Computed values

r²SCAN+SOC gives a (11-20)-oriented surface of zinc tungsten nitride ZnWN₂ (P6₃/mmc, No. 194) (5.8 Å film) (remark: doubtful: it includes the strain energy of another functional's geometry) an E_surf of 2.7 J m-2.
DFT (LDA) predicts that the point defect Pb(Sr) in BaSrAg₂Te₂F₂ (P4mm, No. 99) (1 in 4) (remark: doubtful: it includes the strain energy of another functional's geometry) has a substitutional energy of 4.0 eV.
hybrid DFT (HSE06) gives the cadmium magnesium zinc sulfide Cd₄MgZnS₆ (P1, No. 1) a cell volume per atom of 24 Å^3/atom.
DFT-PBEsol predicts that the (110) surface of Mn2FeGa (F-43m) (6.0 Å film) (remark: doubtful: the cells may be in different spin or electronic states, so their differences needn't come from the stated change) has a magnetization M of 0.7 μ_B/atom.
LAK predicts that a (11-20)-oriented surface of rubidium magnesium iron hydride Rb₂MgFeH₆ (P-3m1, No. 164) (6.0 Å film) (remark: doubtful: it includes the strain energy of another functional's geometry) has an E_surf of 0.4 J m-2.
DFT (LDA) predicts that NaMo6Se8 (R-3) has a density of states N(E) averaged over approximately E_F ± 0.4 eV of 0.507 states/eV per atom.
r²SCAN+rVV10 gives the point defect Ir(Cu) in cuprous nitride (Pm-3m, No. 221) (1 in 24) (remark: doubtful: the moment doesn't fit the electron count, so bands are partly filled on this k-mesh) a total spin magnetic moment of the cell of 1.111 μ_B and a maximum atom-resolved spin moment of 0.491 μ_B.
DFT-PBEsol predicts that a (10-11)-oriented surface of Ir-Co compound IrCo (R-3m, No. 166) (4.5 Å film) has a work function Φ of 5.3 eV.
DFT (r2SCAN) gives the point defect V(O) (q = 0) (next to 1 Ru) in strontium ruthenium iron oxide Sr₄RuFeO₈ (Cmmm, No. 65) (28-atom cell) a density of states N(E) averaged over approximately E_F ± 0.4 eV of 0.198 states/eV per atom, a spin polarization around the Fermi energy of -96.63 %, a total spin magnetic moment of the cell of 16 μ_B and a maximum atom-resolved spin moment of 3.922 μ_B.
DFT (r2SCAN) gives the point defect V(Pd) (q = 0) (site 3 of 5) in Nb-Mn-Pd compound NbMnPd₁₄ (P4/mmm, No. 123) (32-atom cell, from the pure elements) a formation energy E_f of 1.6 eV.
rVV10 gives a neutral Al-on-As antisite (next to 2 Al and 2 Ga) in Ga3AlAs4 (Pmm2) (32-atom cell, from the pure elements) (remark: doubtful: it includes the strain energy of another functional's geometry) a formation energy E_f of 2.8 eV.
rVV10 predicts that a freestanding sheet of In₈TeS₂Se₅ (Pm, No. 6) (1 layer) (remark: doubtful) has an electron affinity χ of 4.7 eV.
DFT-PBEsol gives the point defect Ni(Ru) (q = 0) in ruthenium nickel silicide RuNi₃Si₄ (R3, No. 146) (32-atom cell) a density of states N(E) averaged over approximately E_F ± 0.4 eV of 0.307 states/eV per atom.
DFT-PBEsol gives the point defect V(Ga) (q = 0) (5-fold site) in Ca-Cu-Ga-Al compound Ca₂CuGa₃Al₄ (P-4m2, No. 115) (30-atom cell) a density of states N(E) averaged over approximately E_F ± 0.4 eV of 0.335 states/eV per atom.
r²SCAN+rVV10 predicts that the point defect Rh(Sn) in rock-salt tin(II) selenide (Fm-3m, No. 225) (1 in 27) (remark: doubtful: the moment doesn't fit the electron count, so bands are partly filled on this k-mesh) has a total spin magnetic moment of the cell of 2.002 μ_B and a maximum atom-resolved spin moment of 1.349 μ_B.
hybrid DFT (HSE06) gives a neutral Te vacancy (site 1 of 2) in Mg3Cd3S4Te2 (Pm) (48-atom cell, from the pure elements) a formation energy E_f of 2.3 eV.
DFT (LDA) predicts that a (11-20)-oriented surface of Ag-Cu-In compound Ag₄CuIn₃ (P3m1, No. 156) (4.6 Å film) has a work function Φ of 4.5 eV.
HSE12s predicts that body-centered cubic tantalum metal has a density of states N(E) averaged over approximately E_F ± 0.2 eV of 1.088 states/eV per atom and a mean carrier speed at the Fermi energy of 7.076 10⁵ m/s.
DFT-PBEsol gives BaCuPS₄ (I-4, No. 82) (remark: doubtful) a hole effective mass m_h* harmonically averaged over directions of 3.288 m_0.
DFT (r2SCAN) gives HfCu2 (I4/mmm) an E_f of -0.1 eV atom⁻¹.
hybrid DFT (HSE06) predicts that a (10-10)-oriented surface of Ca-Cu compound Ca₂Cu₃ (P-3m1, No. 164) (10.6 Å film) has a work function Φ of 3.1 eV.
PET-MAD-S 1.6 (machine-learned potential) predicts that La4InGa3 (R-3m) has a G_H of 10.99 GPa, a Young's modulus (Voigt–Reuss–Hill average) of 30.63 GPa, a c11 of 75.31 GPa, a c12 of 43.36 GPa, a c13 of 23.59 GPa and a c33 of 99.95 GPa.
DFT (r2SCAN) gives a (010)-oriented surface of hafnium palladium antimonide HfPdSb (Pnma, No. 62) (4.4 Å film) a density of states N(E) averaged over approximately E_F ± 0.2 eV of 0.739 states/eV per atom.
DFT-PBEsol predicts that a freestanding sheet of tungsten rhenium sulfide WReS₄ has a work function Φ of 5.5 eV.